Computed values

A zirconium-for-hafnium substitution paired with an oxygen-site vacancy in o-hafnium dioxide (Pca2_1, orthorhombic) (charge +1, spin 1/2, on the O site with 3 Hf at a mean 2.10 Å, about C1 symmetry, nucleus: O with 4 Hf at 2.09 to 2.34 Å, 4.46 Å from the atom with the most spin) was studied in PBEsol on HSE06 geometries (remark: the electron may be partly the host's own; the sign means little, as η is near 1), where its quadrupole coupling eQVzz/h of ¹⁷O equals 0.92 MHz. Within ωB97M-V/SMD//B3LYP-D4, the reaction of F⁻ and NH4⁺ with Ge(OH)3-GeH3 in water breaking the Ge-Ge bond (cluster model of Ge) (3 further explicit waters, etchant at 1 mol/L, its parts already together, associative path) (remark: this method missed its lab check; ωB97M-V's barriers for Ge and SiGe are far above those from measured etch rates) is found to have a Gibbs energy barrier at 25 °C (largest rise from the reactants or any minimum reached first) of 133.6 kJ/mol and a log10 of the Eyring rate per bond in s⁻¹ (25 °C, 1 mol/L of preassociated etchant) of -10.6.